DFT results

the reaction CH3CH* + O* → CH3C* + OH* on Ru(10-11) by r2SCAN+rVV10//rev-vdW-DF2 (remark: not checked against measurements) → reaction energy for separately adsorbed reactants and products -0.42 eV
surface reaction Al(CH₃)₂* + Ti(CH₃)Cl₃* → Al(CH₃)₂Cl* + Ti(CH₃)Cl₂* on the Al-terminated γ-TiAl(110) surface by rev-vdW-DF2 (remark: this method puts whole depositions too far uphill) → reaction energy for separately adsorbed reactants and products 0.10 eV
the reaction MoO2Br2* + H* → MoO2Br* + HBr* on Si-terminated hexagonal MoSi2(10-11) by optB88-vdW//rev-vdW-DF2 (remark: this method puts whole depositions too far uphill) → reaction energy for separately adsorbed reactants and products 1.06 eV
non-crystalline GeS₂, reaction Ge-S + H2O → Ge-OH + H-S of one molecule with one Ge-S bond, breaking one 2.14 Å bond picked so that both TS and product lie low in energy, where the target Ge has 3 bonds to S and the outgoing S has 2 to Ge meeting at 100° by r2SCAN+rVV10 (remark: this method missed its lab check on reaction energies; a learned potential made the glass; the attacked bond doesn't fully break) → net reaction energy E_rxn (reference: molecule in vacuum and empty glass matrix, negative values favorable) -0.82 eV
reaction IrO(EtCp)* → Ir(EtCp)* + O* on Ir(211) by rev-vdW-DF2 (remark: this method puts whole depositions too far uphill) → reaction energy for separately adsorbed reactants and products -0.93 eV
bond-breaking step that turns adsorbed AlClI₂ into adsorbed AlI₂ plus chlorine adatom on Al/Rh-terminated RhAl(110) by rev-vdW-DF2 (remark: this method puts whole depositions too far uphill; a pose with a barely broken bond is lower) → reaction energy for separately adsorbed reactants and products 0.05 eV
clean (110) facet of W, reaction [C6H13S]* + HfCl4 → Cl* + [C6H13S]HfCl3 at a full inhibitor layer of hexanethiol (bound by HexSH → C6H13S* + ½ H2; 6.1 per nm²), simulation cell cross-section 1.48 nm² by rev-vdW-DF2//r2SCAN+rVV10 (remark: not checked against measurements) → overall reaction energy, separated reactants to separated products 2.50 eV
bond-breaking step that turns adsorbed CH₃CH(CH₂)NC(CH₃)N into adsorbed CH₃C(N)NCH(CH₂)CH₂ plus hydrogen adatom on Al/Co-terminated CoAl(110) by optB88-vdW//rev-vdW-DF2 (remark: not checked against measurements) → reaction energy for separately adsorbed reactants and products 0.12 eV
otherwise adsorbate-free Ge(001)-(2×1), reaction GeH2* → Ge* + H2(g) (elimination from an adsorbed fragment; the group's H leaves with one of its own H atoms) bridging neighbouring atoms of two dimers in one row (Ge and Ge), periodic surface cell, 2.56 nm² by HSE06-D3(BJ)//r2SCAN+rVV10 (remark: not checked against measurements; other bonds change too; the surface rearranged as it relaxed) → net reaction energy to the desorbed, separated products 0.49 eV, reaction energy ΔE before by-product desorption, products adsorbed 1.09 eV
elementary step MoF₂* + H* → MoF* + HF* on Mo(321) by optB88-vdW//rev-vdW-DF2 (remark: this method puts whole depositions too far uphill) → reaction energy for separately adsorbed reactants and products 1.55 eV
amorphous SiO₂ with 4.1 OH/nm², reaction O-H* + Ta(NMe2)5 → O-Ta(NMe2)4* + HNMe2 (Ta(NMe2)5 = pentakis(dimethylamido)tantalum) at a full inhibitor layer of (dimethylamino)trimethylsilane (bound by SiMe3(NMe2) + H* → SiC3H9* + C2H7N; 2.8 per nm²), simulation cell cross-section 1.45 nm² by optB88-vdW//r2SCAN+rVV10 (remark: not checked against measurements; one patch of a glass that a learned potential made; the slab has a lower form) → energy of the adsorbed products relative to the separated reactants 2.23 eV, overall reaction energy, separated reactants to separated products 1.43 eV
the reaction Al(CH3CH(CH2)CH3)2Br* → Al(CH3CH(CH2)CH3)2* + Br* on Al-terminated Al3Ta(110) by optB88-vdW//rev-vdW-DF2 (remark: this method puts whole depositions too far uphill) → reaction energy for separately adsorbed reactants and products 0.23 eV
H-terminated Si₀.₅Ge₀.₅(100)-(2×1) surface with one H per dimer atom, etch step F2(g) → F (on a further Si) + F (on the site's own Si and its neighbour Ge), with the surface's Si-Ge (the named bond) parted (the first reaction of F2 near the Si-Ge dimer bond of (*Ge)(*GeH)(*Si)SiH), initial bond lengths at one Si site: Si–H 1.49 Å, Si–Si 2.36 Å, Si–Ge 2.40 and 2.45 Å, cell area 1.22 nm² by rev-vdW-DF2//r2SCAN+rVV10 (remark: not checked against measurements; one random arrangement of the alloy) → reaction energy with the separated reactants as the zero of energy -5.83 eV
step from cyclo[CH(O)CH₂CH₂CHCHCH₂CH₂CH]* and O* (initial state) to cyclo[C(O)CH₂CH₂CHCHCH₂CH₂CH]* and OH* (final state) on the Cu(111) facet by rev-vdW-DF2 (remark: not checked against measurements) → reaction energy for separately adsorbed reactants and products -0.85 eV
a-SiO₂ with OH:Si = 1:6 (Si₃₆O₇₅H₆ cell), reaction Si-O + H2 → Si-H + H-O of one molecule with one Si-O bond, mean of representative bonds, n = 3 by PBE0-D3(BJ) on r2SCAN+rVV10 geometries (remark: the same calculation in r2SCAN+rVV10 missed its lab check on reaction energies; the glass is a bond-switching model) → net reaction energy E_rxn (reference: molecule in vacuum and empty glass matrix, negative values favorable) 1.28 eV
transfer of CH₃NC(CH₃)NCH₂ from adsorbed Co(CH₃NC(CH₃)NCH₂)(Me-amd) onto the Co/Si-terminated CoSi(100) surface to leave adsorbed Co(Me-amd), Me-amd: N,N'-dimethylacetamidinate by optB88-vdW//rev-vdW-DF2 (remark: this method puts whole depositions too far uphill) → reaction energy for separately adsorbed reactants and products -0.03 eV
amorphous Al2O3 with 7.2 OH per nm², carrying the product of O-H* + Ru(EtCp)2 → O-Ru(EtCp)* + EtCpH, reaction Ru(EtCp)* + H2 → RuH* + EtCpH, 1.11 nm² cell by optB88-vdW//r2SCAN+rVV10 (remark: not checked against measurements; one patch of a glass that a learned potential made; the reference surface relaxed to a lower form; the slab has a lower form) → energy of the adsorbed products relative to the separated reactants 0.29 eV, overall reaction energy, separated reactants to separated products 4.04 eV, annealed-surface reaction energy, separated reactants to separated products 3.50 eV, product desorption energy 3.75 eV
AlI₄* → AlI₃* + I* on the Al-terminated θ-CuAl₂(001) surface by RPBE//rev-vdW-DF2 (remark: this method puts whole depositions too far uphill; an adsorbate has partly split) → reaction energy for separately adsorbed reactants and products -0.31 eV
otherwise Cl-covered Si(001)-2×1, reaction AsCl3(g) → AsCl2* + Cl* (dissociative adsorption) at the two atoms of one dimer (bare Si and bare Si), 2.36 nm² cell by HSE06-D3(BJ)//r2SCAN+rVV10 with a ωB97M-V cluster correction (remark: not checked against measurements) → reaction energy with the separated reactants as the zero of energy, to the product -2.94 eV
reaction SiN(C(CH3)(NCH3))(CH3)* → Me-amd* + Si* on Si-terminated NiSi2(111), Me-amd: N,N'-dimethylacetamidinate by r2SCAN+rVV10//rev-vdW-DF2 (remark: not checked against measurements) → reaction energy for separately adsorbed reactants and products -0.22 eV
bond-breaking step that turns adsorbed Hf(NH₃)Br₄ into adsorbed Hf(NH₃)Br₃ plus bromine adatom on Hf/N-terminated HfN(100) by rev-vdW-DF2 (remark: this method puts whole depositions too far uphill; the program warned about an electronic state) → reaction energy for separately adsorbed reactants and products 0.61 eV
fluorinated monoclinic ZrO2(-111), with 18.0 F per nm², etch step *ZrF4 + *O + HF(g) + H2O(g) → *ZrF4-F + *O-H + H2O(g) (HF splitting its H-F bond over ZrF4 and O, with H2O as the proton's relay), at a site with one Zr that starts bonded to O at 1.97, O at 1.99, O at 2.24, F at 2.02, F at 2.07, F at 2.16 and F at 2.36 Å, 1.33 nm² cell by r2SCAN+rVV10 (remark: not checked against measurements; an adsorbed atom ends beneath the surface; other bonds change too; the surface is metastable, as it has a lower form) → net energy change from separated reactants to separated products at the best site located 0.02 eV
AlN(0001) with 0.75 ML NH₂ and 0.25 ML NH₃ on the surface Al atoms, after the reaction N-H* + MoO₂Cl₂ → N-MoO₂Cl* + HCl, reaction MoO2Cl* + H2 → MoHO2* + HCl, simulation cell cross-section 1.00 nm² by ωB97M-V//r2SCAN+rVV10 (remark: not checked against measurements; the adsorbed by-product has given its proton to another atom; the polar slab has an unscreened field; the precursor's own reaction is doubtful; the reference surface relaxed to a lower form) → energy of the adsorbed products relative to the separated reactants 1.19 eV, product desorption energy 0.42 eV
the reaction Mo(NH2)F* → Mo(NH)F* + H* on Mo/N-terminated β-Mo2N(001) by r2SCAN+rVV10//rev-vdW-DF2 (remark: this method puts whole depositions too far uphill) → reaction energy for separately adsorbed reactants and products -0.19 eV
amorphous HfO₂ with 6.7 OH/nm², reaction [C5H9O2]* + HfCp(NMe2)3 → NMe2* + [C5H9O2]Hf(C5H5)(NMe2)2* (HfCp(NMe2)3 = (cyclopentadienyl)tris(dimethylamido)hafnium) at a full inhibitor layer of pivalic acid (bound by tBuCOOH + OH* → C5H9O2* + H2O; 3.3 per nm²), less one molecule per cell,, simulation cell cross-section 1.19 nm² by rev-vdW-DF2//r2SCAN+rVV10 (remark: not checked against measurements; a product has no bond to the surface, and might desorb; one patch of a glass that a learned potential made) → energy of the adsorbed products relative to the separated reactants -0.73 eV
the reaction HCHO* → HCO* + H* on Al-terminated RuAl(100) by RPBE//rev-vdW-DF2 (remark: not checked against measurements) → reaction energy for separately adsorbed reactants and products 0.73 eV
the reaction TiCp(NH)Cl* → Ti(HCl)CpN* on N/Ti-terminated TiN(100) by RPBE//rev-vdW-DF2 (remark: this method puts whole depositions too far uphill) → reaction energy for separately adsorbed reactants and products 5.63 eV
H-terminated GaN(0001) apart from the reaction site, reaction NH2* + H* → NH3(g) (recombinative desorption) at two neighbouring top atoms (Ga-NH2 and Ga-H), H-covered to 0.75 monolayer, 1.05 nm² periodic surface cell by HSE06-D3(BJ)//r2SCAN+rVV10 (remark: not checked against measurements; the surface rearranged as it relaxed) → net reaction energy to the desorbed, separated products 2.95 eV, reaction energy ΔE before by-product desorption, products adsorbed 1.17 eV, E_des of the gaseous product 1.78 eV
reaction SiCl3CH3* → SiCl2CH3* + Cl* on Si-terminated ZrSi2(021) (axes c < a < b) by RPBE//rev-vdW-DF2 (remark: not checked against measurements) → reaction energy for separately adsorbed reactants and products -0.94 eV
the reaction TiCl4* + SiH3* → TiCl3* + SiH3Cl* on Si-terminated C54-TiSi2(111) by optB88-vdW//rev-vdW-DF2 (remark: this method puts whole depositions too far uphill; a pose with a barely broken bond is lower) → reaction energy for separately adsorbed reactants and products 0.16 eV
decomposition of CH₂N* into HCN* and H* over Ni/Si-terminated NiSi(010) (lattice constants ordered b < a < c) by rev-vdW-DF2 (remark: not checked against measurements) → reaction energy for separately adsorbed reactants and products 0.09 eV
wurtzite CoO(0001) with 5.7 bridging OH per nm² (a model of native cobalt oxide), reaction C6H6N* + H* → aniline at a full inhibitor layer of aniline (bound by aniline + OH* → C6H6N* + H2O; 3.6 per nm²), simulation cell cross-section 1.40 nm² by optB88-vdW//r2SCAN+rVV10 (remark: r2SCAN+rVV10 missed its lab check on layers' densities and losses; this method nearly closes the oxide's gap) → reaction energy to the adsorbed products 0.37 eV